Computed values

At the HSE06 on r²SCAN geometries level, Mo interstitial in a-TeO2 (EF − E_VBM = Eg/2) (remark: not checked against measurements; a learned potential made the glass; no lower charge was tried) shows a q of the most stable charge state of 3 e.

At the r²SCAN+rVV10 on r²SCAN geometries level, an extra Mn atom in organosilicate glass (SiCOH) with two methyl groups to three Si (Fermi level at mid-gap) (remark: not checked against measurements; the glass is a bond-switching model; a higher charge may be more stable; no lower charge was tried) shows a q of the most stable charge state of 1 e.

According to HSE06 on r²SCAN geometries, Zn on Ga's site at the P core of the 30° Shockley partial in GaP (space group F-43m) (Burgers vector 1/6⟨112⟩, line along ⟨110⟩, glide plane (111), core structure: glide set, with its core atoms paired along the line, one defect per 15.4 Å of line) (remark: not checked against measurements) has a ground-state charge of the core-segregated defect with EF at the middle of the band gap of -1 e and a ground-state charge of the defect in bulk material away from the dislocation, EF at the middle of the band gap of -1 e.

At the DD-PBE0 on r²SCAN geometries level, an extra Sb atom in phosphosilicate glass with one P to eight Si (Fermi level at mid-gap) (remark: not checked against measurements; the glass is a bond-switching model) shows a q of the most stable charge state of 1 e.

According to HSE06 on r²SCAN geometries, P on As's site at the Ga core of the 90° Shockley partial in GaAs (space group F-43m) (Burgers vector 1/6⟨112⟩, line along ⟨110⟩, glide plane (111), core structure: glide set, with the double-period reconstruction, one defect per 16.0 Å of line) (remark: not checked against measurements) has a ground-state charge of the core-segregated defect with EF at the middle of the band gap of 0.00 e and a ground-state charge of the defect in bulk material away from the dislocation, EF at the middle of the band gap of 0.00 e.

At the HSE06 on r²SCAN geometries level, interstitial Si at the C core of the 90° Shockley partial in SiC (space group F-43m) (Burgers vector 1/6⟨112⟩, line along ⟨110⟩, glide plane (111), core structure: glide set, with the double-period reconstruction, one defect per 12.3 Å of line) (remark: not checked against measurements; an electronic state is unsure) shows a ground-state charge of the core-segregated defect with EF at the middle of the band gap of 1 e, a ground-state charge of the defect in bulk material away from the dislocation, EF at the middle of the band gap of 3 e, an ε(+2/+1) − E_VBM,bulk at the core of 0.99 eV, an ε(+1/0) − E_VBM,bulk at the core of 1.78 eV, an ε(0/-1) − E_VBM,bulk at the core of 2.04 eV and a bulk defect level (+3/+2) above Ev of 1.75 eV.

According to DFT (r2SCAN), amorphous SiOₓ (x = 1.5) containing one interstitial Ag atom (EF − E_VBM = Eg/2) (remark: not checked against measurements; the glass is a bond-switching model; charge or spin leaves the guest in some cells) has a q of the most stable charge state of 0.00 e.

At the DD-PBE0 on r²SCAN geometries level, Ir interstitial in a-In2O3 (EF − E_VBM = Eg/2) (remark: not checked against measurements; a learned potential made the glass; no lower charge was tried; the cell was lower at charge 0, +1, +2 and +3, which isn't counted; charge or spin leaves the guest in some cells; an electronic state is unsure) shows a q of the most stable charge state of -1 e.

According to HSE06 on r²SCAN geometries, Mo interstitial in a-Hf2Si2O5N2 (EF − E_VBM = Eg/2) (remark: not checked against measurements; a learned potential made the glass) has a q of the most stable charge state of 2 e.

According to HSE06 on r²SCAN geometries, Ir interstitial in a-MgAl2O4 (EF − E_VBM = Eg/2) (remark: not checked against measurements; a learned potential made the glass) has a q of the most stable charge state of 1 e.

At the DD-PBE0 on r²SCAN geometries level, an extra Ca atom in amorphous La2O3 (Fermi level at mid-gap) (remark: not checked against measurements; a learned potential made the glass) shows a q of the most stable charge state of 2 e.